Simulation summary

compound & symmetry & case & theory & result \\
\hline
Ba2CN2H2 & P-3m1 & - & r2SCAN & elastic constant C11 64.10 GPa; elastic constant C12 26.93 GPa; elastic constant C13 28.57 GPa; elastic constant C33 67.22 GPa; elastic constant C44 -1.43 GPa \\
Cs3LuF6 & Fm-3m & - & PET-MAD-S 1.6 (machine-learned potential) & elastic constant C11 72.85 GPa; elastic constant C12 12.02 GPa; elastic constant C44 -6.91 GPa \\
RbCuF6 & R-3 & on the lattice of CsCuF6 & LDA & elastic constant C11 41.07 GPa; elastic constant C12 33.68 GPa; elastic constant C13 13.04 GPa; elastic constant C33 51.56 GPa; elastic constant C44 0.35 GPa \\
NaReO4 & I41/amd & - & MACE-MPA-0 (machine-learned potential) & elastic constant C11 38.64 GPa; elastic constant C12 8.52 GPa; elastic constant C13 28.91 GPa; elastic constant C33 44.60 GPa; elastic constant C44 -22.66 GPa \\